Simulation summary

| Crystal | Space group | Case | Functional | Result |
|---|---|---|---|---|
| SnGe13 | Imm2 | neutral Sn-on-Ge antisite (SnGe) (site 6 of 7), 28-atom simulation cell | PBEsol | near-Fermi-level density of states (DOS, window half-width ≈ 0.4 eV) 0.053 states/eV per atom |
| In4CuAg | Fmmm | substitutional Pd impurity at the Cu site (PdCu), 1/4 substitution | LDA | near-Fermi-level density of states (DOS, window half-width ≈ 0.4 eV) 0.380 states/eV per atom |
| Ni4PtZr | F-43m | - | r²SCAN | near-Fermi-level density of states (DOS, window half-width ≈ 0.4 eV) 1.010 states/eV per atom; shear modulus (VRH average) 105.1 GPa; Young's modulus (Voigt–Reuss–Hill average) 272.2 GPa; elastic constant C11 352.2 GPa; elastic constant C12 155.7 GPa; elastic constant C44 109.9 GPa |
| IrSn | P-3m1 | Co substituting for Ir, 1 in 18 | r²SCAN | near-Fermi-level density of states (DOS, window half-width ≈ 0.4 eV) 0.430 states/eV per atom |